Calculated properties

[PBEsol on r2SCAN geometries] HfO₂ (amorphous) contacted on both sides by Ti₃AlC(001), interstitial N (0.3 Å outside the electrode's outer plane; nearest its centre are N at 0.0 Å, Ti at 2.0 Å and Ti at 2.1 Å) in a stack (remark: atoms' shifts narrowly missed their lab check; one small model of the interface; the stack's own moments are left out): defect-induced initial-state ΔEB(Ti 2p) for one atom at a distance of 3.7 Å from the defect center = -0.05 eV, initial-state ΔBE(Ti 2p) due to the defect (avg. of 3 atoms, 3.8 Å from defect center) = -0.05 eV
[PBEsol on r2SCAN geometries] monoclinic HfO2(010) between TiN(001) electrodes, interstitial C (2.1 Å into the monoclinic HfO2(010) from the electrode's outer plane; nearest its centre are C at 0.0 Å, Ti at 1.9 Å and Hf at 2.1 Å) in a stack (remark: atoms' shifts narrowly missed their lab check; one small model of the interface; the stack has a lower, rebuilt form; includes a wider rearrangement of the stack; atoms move off their sites): defect-induced initial-state ΔEB(Ti 2p) for one atom at a distance of 1.9 Å from the defect center = -0.10 eV, initial-state Hf 4f core-level shift (CLS) in binding energy due to the defect for a single atom at 2.1 Å from its centre (lower in value of 2 inequivalent sites there) = -0.65 eV, initial-state Hf 4f BE shift due to the defect for the atom with the higher of 2 distinct values 2.1 Å from its center = -0.08 eV, defect-induced initial-state ΔEB(Hf 4f) for one atom at a distance of 2.2 Å from the defect center = -0.48 eV, defect-induced initial-state ΔEB(O 1s) for one atom at a distance of 2.6 Å from the defect center = -1.39 eV, initial-state O 1s core-level shift (CLS) in binding energy due to the defect for a single atom at 2.8 Å from its centre (lower in value of 2 inequivalent sites there) = -0.33 eV